Simulation summary

Within r2SCAN, hexagonal Y-Mg-Al compound Y2MgAl3 (P63/mmc, No. 194) is found to have a width of hyperbolic range of 0.00 eV and a mean interband ε2 from 800 to 2500 nm of 32. CaSc4Se5 (C2/m) was studied in r2SCAN, where its field gradient Vzz (Ca) equals 0.27 ×10²¹ V/m², its field gradient's asymmetry (Ca) equals 0.22, its quadrupole coupling size (Ca) equals 0.270 MHz and its highest NQR line (Ca) equals 0.058 MHz. Within r²SCAN+rVV10, cubic Br6GeMgRb2 (Fm-3m, No. 225) is found to have a formation energy of -1.48 eV/atom. orthorhombic La-Ni-Ga compound La5NiGa2 (Pbam, No. 55) was studied in r2SCAN, where its nearest neighbours (La–Ni) equals 2.70 Å and its nearest neighbours (La–Ga) equals 3.20 Å.